Relaxed structures from a DFT study of interstitial N in GaAlAs2 (P-4m2)

They can include metastable forms and reference structures, such as a clean host or a free molecule. Learned potentials proposed many of the starting structures, and made any amorphous part.

A periodic cell (Al12As24Ga12N, charge +1, net moment 2 μB), relaxed in DD-RSH-CAM with forces of up to 0.31 eV/Å left:
49
Lattice="-4.0142 -8.0284 -5.6691 4.0142 -8.0284 5.6691 -8.0284 4.0142 5.6691" pbc="T T T"
Al -6.008 -6.019 -2.922
N -2.021 -8.034 -2.52
As -2.01 -11.802 -1.529
As -6.035 -8.041 -1.527
As -1.998 -4.259 -1.545
As -5.982 -4.03 -1.523
As -2.015 -7.818 -0.737
Ga -7.978 -4.025 -0.111
Ga -3.985 -4.05 -0.088
Ga -4.342 -8.045 0.217
As -0.052 -14.052 1.273
As -7.991 -6.023 1.313
As -7.97 -2.023 1.301
As -3.996 -2.04 1.344
As -0.057 -2.041 1.288
As -4.046 -10.106 1.465
As 0.04 -10.099 1.462
As -4.062 -5.969 1.465
As 0.028 -5.943 1.479
Al -10.038 -2.249 2.546
Al -10.053 -5.792 2.582
Al -6.064 -10.065 2.844
Al -1.999 -10.021 2.815
Al -6.083 -6.019 2.841
Al -2.018 -6.021 2.834
Al -6.005 -2.007 2.753
Al -2.005 -2.044 2.764
As 1.987 -8.031 4.134
As -6.025 -12.08 4.204
As -6.027 -8.033 4.201
As -1.999 -8.027 4.204
As -6.007 -3.993 4.199
As -2.016 -4.008 4.213
As -6.011 -0.011 4.154
Ga -8.051 -7.989 5.58
Ga -4.011 -8.015 5.612
Ga 0.022 -8.04 5.616
Ga 0.018 -4 5.592
Ga -8.032 -0.053 5.557
Ga -4.025 -0.021 5.598
Ga -4.008 -4.018 5.661
Ga -7.716 -4.007 5.913
As 0.019 -6.017 7.013
As -4.01 -6.038 7.061
As -4.02 -1.995 7.063
Al -1.982 -6.023 8.431
Al -5.973 -6.132 8.518
Al -5.981 -1.893 8.524
Ga -4.061 -4.038 11.235

A periodic cell (Al12As24Ga12N, charge +1), relaxed in DD-RSH-CAM with forces of up to 0.24 eV/Å left:
49
Lattice="-4.0142 -8.0284 -5.6691 4.0142 -8.0284 5.6691 -8.0284 4.0142 5.6691" pbc="T T T"
Al -6.006 -6.019 -2.918
N -2.022 -8.058 -2.525
As -2.008 -11.793 -1.519
As -6.012 -8.042 -1.527
As -2.015 -4.341 -1.517
As -5.985 -4.037 -1.506
As -2.011 -7.932 -0.756
Ga -3.994 -12.011 -0.067
Ga -3.997 -4.054 -0.067
Ga -7.989 -4.028 -0.103
Ga -4.271 -8.013 0.179
As -0.056 -14.033 1.271
As -7.993 -6.038 1.307
As -0.063 -2.054 1.274
As -7.966 -2.014 1.293
As -3.993 -2.031 1.348
As -4.038 -10.087 1.477
As 0.027 -10.085 1.464
As -4.059 -5.952 1.496
As 0.047 -5.91 1.514
Al -10.036 -2.305 2.508
Al -10.065 -5.79 2.552
Al -6.067 -10.049 2.839
Al -1.999 -10.027 2.827
Al -6.094 -6.014 2.843
Al -2.005 -6.001 2.845
Al -6.008 -2.007 2.751
Al -1.995 -2.041 2.762
As 1.997 -8.049 4.14
As -6.024 -12.071 4.198
As -6.031 -8.026 4.207
As -1.985 -8.02 4.195
As -6.03 -3.986 4.205
As -2.024 -3.995 4.233
As -6.013 -0.014 4.152
Ga -8.055 -7.971 5.579
Ga -4 -8.016 5.598
Ga 0.03 -8.032 5.614
Ga -8.033 -0.058 5.555
Ga -4.011 -0.018 5.58
Ga -4.032 -4.015 5.663
Ga -7.779 -3.948 5.888
As 0.019 -6.008 7.017
As -4.015 -6.045 7.058
As -4.018 -1.988 7.056
Al -1.989 -6.022 8.433
Al -5.976 -6.158 8.511
Al -5.967 -1.892 8.53
Ga -4.057 -4.031 11.24
